[r2SCAN+rVV10] Sr6Bi3Sb in P21/c: number of 5p electrons per antimony atom in filled states = 5.0, mean energy of the filled antimony 5p states measured from the valence band edge = -1.11 eV
[DFT-r2SCAN] Sr2Pd4Ga3Sb in P-4m2: number of 4d electrons per palladium atom in filled states = 9.4, centre of gravity of the occupied Pd 4d states with respect to the Fermi energy = -3.33 eV, number of 4s electrons per gallium atom in filled states = 1.4, centre of gravity of the occupied Ga 4s states with respect to the Fermi energy = -6.37 eV, number of 4p electrons per gallium atom in filled states = 2.2, centre of gravity of the occupied Ga 4p states with respect to the Fermi energy = -2.68 eV
[DFT-r2SCAN] Mo4P3 in Pnma: number of 4d electrons per molybdenum atom in filled states = 5.4, centre of gravity of the occupied Mo 4d states with respect to the Fermi energy = -3.04 eV, number of 3p electrons per phosphorus atom in filled states = 3.4, centre of gravity of the occupied P 3p states with respect to the Fermi energy = -4.97 eV
[DFT-r2SCAN] Sr2GaSn6 in Amm2: number of 5p electrons per tin atom in filled states = 2.8, centre of gravity of the occupied Sn 5p states with respect to the Fermi energy = -2.63 eV
[DFT-r2SCAN] LaP3O9 in Cc: number of 5d electrons per lanthanum atom in filled states = 1.0, mean energy of the filled lanthanum 5d states measured from the valence band edge = -3.20 eV, number of 4f electrons per lanthanum atom in filled states = 0.2, mean energy of the filled lanthanum 4f states measured from the valence band edge = -1.95 eV, number of 3p electrons per phosphorus atom in filled states = 1.1, mean energy of the filled phosphorus 3p states measured from the valence band edge = -5.43 eV
[DFT-r2SCAN] ScMnSi in P-62m: number of 3d electrons per scandium atom in filled states = 1.9, centre of gravity of the occupied Sc 3d states with respect to the Fermi energy = -2.12 eV, number of 3d electrons per manganese atom in filled states = 5.7, centre of gravity of the occupied Mn 3d states with respect to the Fermi energy = -2.94 eV, number of 3p electrons per silicon atom in filled states = 3.5, centre of gravity of the occupied Si 3p states with respect to the Fermi energy = -3.03 eV
[DFT-r2SCAN] Y3ScO6 in R-3: number of 4d electrons per yttrium atom in filled states = 1.2, mean energy of the filled yttrium 4d states measured from the valence band edge = -1.92 eV, number of 3d electrons per scandium atom in filled states = 1.2, mean energy of the filled scandium 3d states measured from the valence band edge = -1.95 eV, number of 2p electrons per oxygen atom in filled states = 5.0, mean energy of the filled oxygen 2p states measured from the valence band edge = -1.38 eV
[r2SCAN+rVV10] C16H16O5S in P-1: number of 2p electrons per carbon atom in filled states = 2.8, mean energy of the filled carbon 2p states measured from the valence band edge = -4.72 eV, number of 1s electrons per hydrogen atom in filled states = 0.7, mean energy of the filled hydrogen 1s states measured from the valence band edge = -5.42 eV, number of 2p electrons per oxygen atom in filled states = 4.6, mean energy of the filled oxygen 2p states measured from the valence band edge = -3.96 eV